DFT results

an O vacancy holding two H in amorphous InGaZnO4 of low density (4.75 g/cm³); HSE06 (relaxed in HSE06) (remark: a learned potential made the glass; not checked against measurements; a larger cell would probably lower r2SCAN's barrier at some sites); site-to-site spread (1σ) in the lowest elementary-step reaction barrier from two metal-coordinated H to H2 at charge 0: 0.30 eV; site-to-site standard deviation of the lowest single-hop barrier from two metal-bound H atoms to one metal-bound H and a hydroxyl group in charge state 0: 0.43 eV